Calculated properties

When the band of the bend of OH bonded to two Zn (one mode per cell) at the reacting site after the step O-H* + TiCl4 → O-TiCl3* + HCl on amorphous InGaZnO<sub>4</sub> with a surface OH density of 6.9 nm⁻² (slab model with a cell area of 1.2 nm²) is calculated with r2SCAN+rVV10 (remark: not checked against measurements; one small patch, and a learned potential made the glass; the product may have lower forms), the out-of-plane IR intensity per cell is 0.2 km/mol.

We ran rev-vdW-DF2 on the band of the antisymmetric Ga-N stretch of N bonded to two C and two Ga (mixed with the skeletal bend at N bonded to two C and two Ga; skeletal bend at Ga bonded to N and three O; one mode per cell) at the reacting site after the step SiMe3(NMe2) → SiMe3* + NMe2* on clean β-Ga<sub>2</sub>O<sub>3</sub>(010) surface (slab model with a cell area of 1.4 nm²) (remark: not checked against measurements; the product may have lower forms) and found that its out-of-plane IR intensity per cell is 2.4 km/mol.

When the band of the symmetric Ga-O stretch of OH bonded to Ga (mixed with the Ga-O stretch of O bonded to Ga and Si; one mode per cell) at the reacting site before the step Ga-O-H* + HfCl4 → Ga-O-HfCl3* + HCl (earlier: GaMe3 binds at O-H and loses Me as CH4, then H2O replaces the grafted group's Me with OH, releasing CH4 (twice)) on SiO<sub>2</sub>(101) (α-cristobalite, 4.9 single silanols/nm²) (slab model with a cell area of 1.6 nm²) is calculated with DFT (PBEsol) (remark: not checked against measurements; another conformer than in r2SCAN+rVV10; less sure, as it couples to atoms that were held; rough, from few k-points), the I<sub>IR</sub> per cell (in-plane, x + y) is 78 km/mol.

We ran r2SCAN+rVV10 on the band of the bend of OH bonded to two Hf (mixed with the Hf-O stretch of OH bonded to two Hf; the lower in wavenumber of 2 such; one mode per cell) at the reacting site before the step O-HfCl3* + H2O → O-HfCl2(OH)* + HCl (earlier: HfCl4 binds at O-H and loses Cl as HCl) on HfO<sub>2</sub>(-111) (monoclinic, hydroxylated, terminal OH 2.3/nm², bridging OH 2.3/nm²) (slab model with a cell area of 1.3 nm²) (remark: not checked against measurements) and found that its out-of-plane IR intensity per cell is 19 km/mol.

We ran DFT (PBEsol) on the band of the rock of CH3 bonded to C (mixed with the antisymmetric N-C stretch of CH bonded to two C and N; the highest in wavenumber of 5 such; 2 modes per cell) at the reacting site after the step SiH3(NiPr2) → SiH3* + NiPr2* on bare (0001)-oriented Ru (slab model with a cell area of 1.0 nm²) (remark: not checked against measurements; the product may have lower forms) and found that its out-of-plane IR intensity per cell is 2.7 km/mol.

When the band of the scissor of NH2 bonded to Hf and Si (3 modes per cell) at the reacting site after the step N-H* + HfBr4 → N-HfBr3* + HBr on β-Si<sub>3</sub>N<sub>4</sub>(0001) with surface densities of 6.0 nm⁻² for NH<sub>2</sub> and 6.0 nm⁻² for NH (slab model with a cell area of 1.5 nm²) is calculated with r2SCAN+rVV10 (remark: not checked against measurements; the product may have lower forms), the out-of-plane IR intensity per cell is 25 km/mol.

We ran rev-vdW-DF2 on the band of the bend of CH bonded to two C and Ir (mixed with the C-C stretch of CH bonded to two C and Ir; the 4th highest in wavenumber of 6 such; one mode per cell) at the reacting site after the step RuCp2 → Ru(C5H5)* + C5H5* on (2×2)-O/Ir(111), 0.25 ML in fcc hollow sites (slab model with a cell area of 1.0 nm²) (remark: not checked against measurements; the product may have lower forms) and found that its out-of-plane IR intensity per cell is 0.4 km/mol.

When the band of the bend of OH bonded to three Ti (6 modes per cell) at the reacting site before the step O-H* + MoO2Cl2 → O-MoO2Cl* + HCl on TiN(111) capped by a complete O layer occupying the sites the next N layer would take, one O in three bearing H (slab model with a cell area of 0.9 nm²) is calculated with r2SCAN+rVV10 (remark: not checked against measurements; an idealized termination; less sure, as it couples to atoms that were held), the out-of-plane IR intensity per cell is 0.4 km/mol.

When the band of the antisymmetric deformation of CH3 bonded to Si (2 modes per cell) at the reacting site after the step SiH3CH3(g) → SiH2CH3* + H* (at the two atoms of one dimer (bare Si and bare Si)) on clean Si0.5Ge0.5(001)-2×1 (2.5 nm² cell) is calculated with DFT (PBEsol) (remark: not checked against measurements; the product may have lower forms; rough, from few k-points), the I<sub>IR</sub> per cell (in-plane, x + y) is 26 km/mol.

We ran rev-vdW-DF2 on the band of the skeletal bend at C bonded to Ni, O and Rh (mixed with the antisymmetric Ni-C stretch of C bonded to Ni, O and Rh; the lower in wavenumber of 2 such; one mode per cell) at the reacting site after the step Ni(CO)4 → Ni(CO)3* + CO* on bare Rh(111) (1.0 nm² cell) (remark: not checked against measurements; the product may have lower forms) and found that its out-of-plane IR intensity per cell is 0.0 km/mol.

When the band of the C-H stretch of CH3 bonded to N (the 3rd highest in wavenumber of 6 such; one mode per cell) at the reacting site after the step Hf(NMe2)4 → Hf(NMe2)3* + NMe2* on bare AlN(10-10) (0.9 nm² cell) is calculated with r2SCAN+rVV10 (remark: not checked against measurements; the product may have lower forms), the out-of-plane IR intensity per cell is 0.2 km/mol.

We ran DFT (PBEsol) on the band of the symmetric Mo-N stretch of N bonded to two C and two Mo (mixed with the motion of the slab's own bonds; one mode per cell) at the reacting site before the step NMe2* → NMe* + CH3* (earlier: NMe2 is adsorbed alone) on bare Mo(110) (1.1 nm² cell) (remark: not checked against measurements) and found that its out-of-plane IR intensity per cell is 1.8 km/mol.

When the band of the O-H stretch of OH bonded to Al (4 modes per cell) at the reacting site before the step O-H* + HfCl4 → O-HfCl3* + HCl on hydroxyl-covered α-Al<sub>2</sub>O<sub>3</sub>(1-102) with terminal OH at 4.1/nm² and bridge-bonded OH at 4.1/nm² (slab model with a cell area of 1.2 nm²) is calculated with rev-vdW-DF2 (remark: not checked against measurements), the out-of-plane IR intensity per cell is 61 km/mol.

When the band of the symmetric N-C stretch of CH3 bonded to N (3 modes per cell) at the reacting site after the step O-H* + Hf(NMe2)4 → O-Hf(NMe2)3* + HNMe2 on germanium (100)-(2×1) surface with one OH group and one hydrogen atom per dimer and the groups lined up on one side of the row (slab model with a cell area of 1.3 nm²) is calculated with DFT (PBEsol) (remark: not checked against measurements; another conformer than in r2SCAN+rVV10; the product may have lower forms; rough, from few k-points), the I<sub>IR</sub> per cell (in-plane, x + y) is 360 km/mol.

When the band of the scissor of NH2 bonded to Si (2 modes per cell) at the reacting site before the step N-H* + Hf(NEtMe)4 → N-Hf(NEtMe)3* + HNEtMe on silicon (100)-(2×1) surface with one NH<sub>2</sub> group and one hydrogen atom per dimer and the groups lined up on one side of the row (slab model with a cell area of 1.2 nm²) is calculated with DFT (PBEsol) (remark: not checked against measurements), the out-of-plane IR intensity per cell is 18 km/mol.

When the band of the Zn-S stretch of SH bonded to Hf and Zn (mixed with the antisymmetric Hf-Cl stretch of Cl bonded to Hf; 2 modes per cell) at the reacting site after the step S-H* + HfCl4 → S-HfCl3* + HCl on one-third dissociated H<sub>2</sub>S monolayer on zinc-blende ZnS(110) (one molecule per surface Zn, fragments SH and H) (slab model with a cell area of 1.2 nm²) is calculated with rev-vdW-DF2 (remark: not checked against measurements; the product may have lower forms), the out-of-plane IR intensity per cell is 27 km/mol.